First-principles data

Task: estimate the DFT (r2SCAN) result for AlTcSc2 in Fm-3m, No. 225.
Answer: mass density 4.96 g cm⁻³, energy relative to competing phases 31 meV per atom, E_coh per atom 4.87 eV/atom and DOS at E_F 0.49 per eV per atom

Task: estimate the r2SCAN+rVV10 result for Pt8Pr2B in P-6m2, No. 187.
Answer: signed spin polarisation of the current (majority +, minority −) 0.0 %, root-mean-square Fermi speed ⟨v_F²⟩^(1/2) 4.19 10⁵ m/s, lowest intraband plasma frequency over all polarization directions 3.06 eV, product of bulk resistivity and electron mean free path 18.7 10⁻¹⁶ Ω m², resistivity × electron MFP, best axis 13.6 10⁻¹⁶ Ω m² and worst-axis ρλ product 22.9 10⁻¹⁶ Ω m²

Q: What does r2SCAN, from the optical spectrum give for Ga3Mg5 in P-31m, No. 162?
A: The intraband plasma frequency is 5.97 eV.

Q: What does HSE06, of the electrons alone, at long wavelengths give for Li4CN2F2 in R-3m, No. 166?
A: The optical birefringence is 0.143 and the n is 1.489.

Task: estimate the r2SCAN+D4 result for BiI2Cl in C2/m, No. 12.
Answer: net spin moment 0.0 Bohr magnetons per atom

Q: What does r2SCAN+rVV10 give for LiGaH4 in I-4?
A: The compression modulus is 7 GPa.

Task: estimate the hybrid DFT (HSE06) result for Cs2TiOF4 in P4/nmm.
Answer: theoretical min. direct gap 6.06 eV

Task: estimate the r2SCAN+rVV10 result for CaLiN in Pnma, No. 62.
Answer: min ω_opt(Γ) 131 cm-1 and maximum zone-center phonon frequency with LO-TO splitting 632 cm-1

Q: What does r2SCAN+rVV10 give for Li2La2Ge3 in Cmcm (wavelength: 633, thickness: 10)?
A: The smallest principal value of ħω_p is 1.18 eV, the spectral reflectance at 633 nm is 45 %, the plasmonic quality factor −ε_1/ε_2 at 633 nm is 0.00, the lightness in CIE L*a*b* colour space is 74, the CIE a* is 0.00 and the yellowness (b*) is 2.

Task: estimate the DFT-PBEsol result for ZnHgPd2 in P4/mmm, No. 123.
Answer: theoretical band gap 0.0 eV

Q: What does DFT (r2SCAN) give for AuRa3 in Immm, No. 71?
A: The ΔH_f is -0.4 eV/atom.

Task: estimate the DFT (r2SCAN) result for Na2CdO2 in Pbcn.
Answer: pressure dependence of the mean index of refraction d⟨n⟩/dP -1.27 10⁻³ per GPa, maximum stress-optic constant C 5.99 per TPa, maximum acousto-optic figure of merit M_2 for longitudinal waves 2.55 10⁻¹⁵ s³/kg and max. Brillouin FOM (n⁷p²/ρv) 12.4 10⁻⁹ m² s/kg

Task: estimate the DFT-PBEsol result for alpha-sodium azide.
Answer: atomic volume 14 Å^3/atom

Task: estimate the G0W0@r2SCAN result for Be2LiBS4 in Pmn21, No. 31.
Answer: theoretical E_g^dir (G0W0+SOC) 5.35 eV and theoretical minimum direct gap minus fundamental gap from G0W0 with spin-orbit coupling 0.45 eV

Q: What does DFT (r2SCAN) give for Ga5Na3S6 in C2/m, No. 12?
A: The ΔH_f is -0.9 eV/atom.

Task: estimate the DFT (r2SCAN) result for Ti3ZrAs2 in I4/mmm, No. 139.
Answer: room-temperature resistivity 29 μΩ·cm